Simulation summary

InGaZnO4 with an amorphous structure, Zn atom (bonded to 3 O; to 4 O without the defect; 1.66 Å from the defect) at an O vacancy (charge 0; the missing O was bonded to 1 Ga and 3 Zn; nearest metals Zn at 1.7 Å, Zn at 1.8 Å, Ga at 1.8 Å, Zn at 2.6 Å and In at 3.4 Å) / r²SCAN (remark: not checked against measurements; a learned potential made the glass; with the core hole its sign may differ) / initial-state Zn 1s core-level binding energy shift relative to the Zn average in the defect-free film: 0.87 eV / Zn 1s binding energy shift without final-state effects, relative to the same atom in the absence of the defect: 0.72 eV